## K2NiMnCl6 [P4/mbm]
r²SCAN+U+rVV10 results
energy change from FM to the most stable non-FM ordering: -87 meV per magnetic atom

## BaFePdAs2 [I4/mmm]
r2SCAN meta-GGA results
energy change from FM to the most stable non-FM ordering: -261 meV per magnetic atom

## Co3PtO6 [R3]
r2SCAN meta-GGA results
energy change from FM to the most stable non-FM ordering: 58 meV per magnetic atom

## Lu4Ag4O9 [Cm]
r2SCAN meta-GGA results
energy change from FM to the most stable non-FM ordering: -29 meV per magnetic atom

## Cs2V4O9 [I-42d]
r²SCAN+U results
energy change from FM to the most stable non-FM ordering: -3 meV per magnetic atom

## Mn2F5 [P21]
r²SCAN+U+rVV10 results
energy change from FM to the most stable non-FM ordering: 1.7 meV per magnetic atom

## MnTcI3Br3 [P1]
r²SCAN+U results
energy change from FM to the most stable non-FM ordering: -14 meV per magnetic atom

## Cs7Mn2F11 [Cmmm]
r²SCAN+U results
energy change from FM to the most stable non-FM ordering: -16 meV per magnetic atom

## Tl2MnS6 [R-3]
r2SCAN meta-GGA results
energy change from FM to the most stable non-FM ordering: -71 meV per magnetic atom

## CsFeO2 [Pnma]
r²SCAN+U results
energy change from FM to the most stable non-FM ordering: -362 meV per magnetic atom

## BaNiO2 [Ima2]
r²SCAN+U results
energy change from FM to the most stable non-FM ordering: -87 meV per magnetic atom

## manganese chromate [Pca21]
r²SCAN+U results
energy change from FM to the most stable non-FM ordering: 16 meV per magnetic atom

## MnPdF4 [Cmmm]
r²SCAN+U results
energy change from FM to the most stable non-FM ordering: 34 meV per magnetic atom

## V2Zn4O [P-3m1]
r2SCAN meta-GGA results
energy change from FM to the most stable non-FM ordering: -171 meV per magnetic atom

## calcium gadolinium aluminate [C2/m]
GGA-PBE results
energy change from FM to the most stable non-FM ordering: -3 meV per magnetic atom

## MnV4O5 [C2/m]
r²SCAN+U results
energy change from FM to the most stable non-FM ordering: -331 meV per magnetic atom

## Mg2NiMn3O8 [C2/m]
r2SCAN meta-GGA results
energy change from FM to the most stable non-FM ordering: -14 meV per magnetic atom

## V2FePt3 [Cmmm]
r2SCAN meta-GGA results
energy change from FM to the most stable non-FM ordering: -193 meV per magnetic atom

## Rb3Co2O5 [Pm]
r²SCAN+U results
energy change from FM to the most stable non-FM ordering: -263.3 meV per magnetic atom

## iron(III) oxide-hydroxide [Fdd2]
r²SCAN+U results
energy change from FM to the most stable non-FM ordering: -176 meV per magnetic atom

## β-manganese dioxide
r²SCAN+U results
energy change from FM to the most stable non-FM ordering: -30.3 meV per magnetic atom

## thallium nickelate [R3]
r²SCAN+U+rVV10 results
energy change from FM to the most stable non-FM ordering: 21 meV per magnetic atom

## InAlCm2O6 [P21/c]
r2SCAN meta-GGA results
energy change from FM to the most stable non-FM ordering: -11 meV per magnetic atom

## Li10Ge5IrO18 [P1]
r2SCAN meta-GGA results
energy change from FM to the most stable non-FM ordering: -55.4 meV per magnetic atom

## HeFe2F6 [Fm-3m]
r²SCAN+U results
energy change from FM to the most stable non-FM ordering: -172.6 meV per magnetic atom

## LiMn8Ge3 [Imm2]
r2SCAN meta-GGA results
energy change from FM to the most stable non-FM ordering: -166 meV per magnetic atom

## Mn2VOF5 [P1]
r²SCAN+U results
energy change from FM to the most stable non-FM ordering: -6.1 meV per magnetic atom

## RbCrI3 [P-1]
r²SCAN+rVV10 results
energy change from FM to the most stable non-FM ordering: -3 meV per magnetic atom

## RbRuBrF5 [P21/m]
r²SCAN+rVV10 results
energy change from FM to the most stable non-FM ordering: -73 meV per magnetic atom

## CsCr2F6 [Imma]
r²SCAN+rVV10 results
energy change from FM to the most stable non-FM ordering: 4.8 meV per magnetic atom

## Mn4FeCo2 [P4/nmm]
r2SCAN meta-GGA results
energy change from FM to the most stable non-FM ordering: -143.3 meV per magnetic atom

## manganese carbodiimide [Pnnm]
r2SCAN meta-GGA results
energy change from FM to the most stable non-FM ordering: -71 meV per magnetic atom